First-principles data

At the r²SCAN+rVV10 level, HfCl4 adsorbed on a full inhibitor layer of (dimethylamino)trimethylsilane (bound by SiMe3(NMe2) → SiC5H14N* + ½ H2; 1.8 per nm²), less one molecule per cell, on Pt (111), bare (lateral cell area: 1.67 nm²) shows a shortest distance from the molecule's Cl to the surface's Pt of 2.44 Å, a shortest distance from the molecule's Hf to the surface's Pt of 2.70 Å, a height of the precursor's Hf above the undisturbed layer's top heavy atom of -2.5 Å and a net Bader charge of the adsorbed molecule of -0.05 e.